Calculations on LiNb2O5 (lithium niobium oxide) (space group Cmcm) with Boltzmann equation in r2SCAN yield a relative coherence contribution to the lattice thermal conductivity at room temperature (BTE, r2SCAN) of 5.94 % and a mean ratio of phonon line width to phonon frequency at room temperature (DFT-BTE, r2SCAN) of 5.57 %.
When ZnAl2O4 (Fd-3m) is measured, the thermal conductivity is 27.3 W/(m K) (ceramic, 97.0% dense, xenon flash). With Boltzmann equation in r2SCAN, we obtain for zinc aluminate spinel (space group Fd-3m) a relative coherence contribution to the lattice thermal conductivity at room temperature (BTE, r2SCAN) of 3.32 %, a κph anisotropy ratio (max/min, 300 K, r2SCAN-BTE) of 1.00, a lattice thermal conductivity along the least conductive direction at room temperature (BTE, r2SCAN) of 29.18 W/(m·K), a mean phonon Γ/ω (r2SCAN, 300 K) of 0.8 % and a lattice thermal conductivity (κxx + κyy + κzz)/3 at room temperature (r2SCAN, BTE) of 29.18 W/(m·K).
With Boltzmann equation in r2SCAN+rVV10, we obtain for CdZn3S4 (cadmium zinc sulfide) (space group P-43m) a relative coherence contribution to the lattice thermal conductivity at room temperature (BTE, r2SCAN) of 1.10 %, a κph anisotropy ratio (max/min, 300 K, r2SCAN-BTE) of 1.00, a lattice thermal conductivity along the least conductive direction at room temperature (BTE, r2SCAN) of 14.66 W/(m·K), a mean ratio of phonon line width to phonon frequency at room temperature (DFT-BTE, r2SCAN) of 1.31 % and a lattice thermal conductivity (κxx + κyy + κzz)/3 at room temperature (r2SCAN, BTE) of 14.66 W/(m·K).
Calculations on MgCdTe2 (space group P-4m2) with Boltzmann equation in r2SCAN+rVV10 yield a relative coherence contribution to the lattice thermal conductivity at room temperature (BTE, r2SCAN) of 1.00 %, a κph anisotropy ratio (max/min, 300 K, r2SCAN-BTE) of 1.14, a lattice thermal conductivity along the least conductive direction at room temperature (BTE, r2SCAN) of 4.85 W/(m·K), a mean ratio of phonon line width to phonon frequency at room temperature (DFT-BTE, r2SCAN) of 1.30 % and a lattice thermal conductivity (κxx + κyy + κzz)/3 at room temperature (r2SCAN, BTE) of 5.29 W/(m·K).
Calculations on chalcopyrite BeSnP2 with Boltzmann equation in r2SCAN+rVV10 yield a relative coherence contribution to the lattice thermal conductivity at room temperature (BTE, r2SCAN) of 0.38 %, a κph anisotropy ratio (max/min, 300 K, r2SCAN-BTE) of 1.12, a lattice thermal conductivity along the least conductive direction at room temperature (BTE, r2SCAN) of 32.68 W/(m·K), a mean ratio of phonon line width to phonon frequency at room temperature (DFT-BTE, r2SCAN) of 0.29 % and a lattice thermal conductivity (κxx + κyy + κzz)/3 at room temperature (r2SCAN, BTE) of 35.29 W/(m·K).
Calculations on Ca2HgCdSe4 (space group I-42m) with Boltzmann equation in r2SCAN+rVV10 yield a relative coherence contribution to the lattice thermal conductivity at room temperature (BTE, r2SCAN) of 16.00 %, a κph anisotropy ratio (max/min, 300 K, r2SCAN-BTE) of 1.93, a lattice thermal conductivity along the least conductive direction at room temperature (BTE, r2SCAN) of 0.50 W/(m·K), a mean ratio of phonon line width to phonon frequency at room temperature (DFT-BTE, r2SCAN) of 4.50 % and a mean phonon thermal conductivity κph at room temperature calculated using r2SCAN with van der Waals corrections of 0.81 W/(m·K).
With Boltzmann equation in r2SCAN, we obtain for Y2IrO6 (yttrium iridium oxide) (space group P21/c) a relative coherence contribution to the lattice thermal conductivity at room temperature (BTE, r2SCAN) of 8.67 % and a mean phonon Γ/ω (r2SCAN, 300 K) of 2.7 %.
Calculations on clinopyroxene zinc metasilicate (space group C2/c) with Boltzmann equation in r2SCAN yield a relative coherence contribution to the lattice thermal conductivity at room temperature (BTE, r2SCAN) of 17.25 %, a r2SCAN anisotropy ratio (max/min) of the lattice thermal conductivity κL at room temperature of 2.74, a r2SCAN phonon thermal conductivity κph in the direction of poorest heat conduction at room temperature of 2.07 W/(m·K), a mean phonon Γ/ω (r2SCAN, 300 K) of 3.1 % and a lattice thermal conductivity (κxx + κyy + κzz)/3 at room temperature (r2SCAN, BTE) of 3.34 W/(m·K).